Computed values

gaseous VS⁺, triplet, cation of: vanadium monosulfide by ωB97X-D3(BJ) => r(V-S) 1.987 Å
gaseous V(SH)3, name: tris(sulfanyl)vanadium by ωB97X-D3(BJ) => distance from the vanadium centre to a ligand sulfur atom 2.237 Å, minimum S-V-S angle 115 degrees, largest sulfur–vanadium–sulfur bond angle 120 degrees